DFT results

- C$_2$H$_5$ on CH$_2$CHCHCH$_2$-precovered Ru(0001) (2.0 CH$_2$CHCHCH$_2$/nm²), 1.02 nm² of surface per periodic cell: RPBE//rev-vdW-DF2 (remark: the same calculation in rev-vdW-DF2 missed its lab check on clean surfaces) formation energy ΔE$_f$ with respect to gaseous CH$_4$ and H$_2$ 1.88 eV, adsorption energy penalty vs. the clean surface (positive = weaker binding) 0.25 eV
- atomic H adsorbed on Al/Sc-terminated Al3Sc(111) precovered with 3.0 (Cp) per nm², 2.03 nm² cell: rev-vdW-DF2 (remark: this method missed its lab check on clean surfaces; the surface itself rearranges; may include a further rebuilding of the surface) formation energy referenced to gas-phase H$_2$ -0.32 eV